Crystal	System	Theory	Remark	Result
reorganized amorphous SiO2 surface with free OH sites after HF adsorption to a coverage of 4.1 nm⁻²	1.45 nm² slab cell	r²SCAN+rVV10	a rebuilt layer, which a real surface needn't reach; one patch of a glass that a learned potential made	lowest unoccupied state in the upper half of the slab, referenced to the vacuum level -1.65 eV
monoclinic HfO2(-111) hydroxylated to 2.3 bridged and 2.3 terminal OH groups/nm²	C atom (bonded to 3 H and B; one of 2 alike) of intact adsorbed BMe3, areal coverage of 0.76 per square nanometer	HSE06 ΔSCF on r²SCAN+rVV10 geometries	its lab check passed, but had no case like this	C 1s BE (vs. E_vac of the adsorbate-free surface, one-point calibration to experiment) 287.94 eV